DFT results

## rhombohedral sodium yttrium sulfide (10-14) covered by face-centered cubic silver (100)
r2SCAN+rVV10 with HSE06 band edges results
remark: this method failed a lab check: a barrier's change between two metals on one substrate
E_c − E_F at the interface: 0.733 eV
E_F − E_v at the interface: 2.45 eV

## aluminum arsenide (001)–cobalt monosilicide interface
r2SCAN with HSE06 band edges results
remark: this method failed a lab check: a barrier's change between two contacts on one III–V crystal; this method failed a lab check: a barrier's change between two nitrides or other such compounds on Si or Ge
E_c − E_F at the interface: 0.965 eV
E_F − E_v at the interface: 1.03 eV

## orthorhombic germanium monosulfide (100) covered by tetragonal hafnium dihydride (101)
r2SCAN+rVV10 with HSE06 band edges results
remark: this method failed a lab check: a barrier's change between two metals on one substrate
E_c − E_F at the interface: 0.148 eV
E_F − E_v at the interface: 1.54 eV

## chalcopyrite silver gallium telluride (101) covered by fluorite-type dysprosium dihydride (111)
r2SCAN+rVV10 with HSE06 band edges results
remark: this method failed a lab check: a barrier's change between two metals on one substrate; 4f levels left out
E_c − E_F at the interface: 0.143 eV
E_F − E_v at the interface: 0.915 eV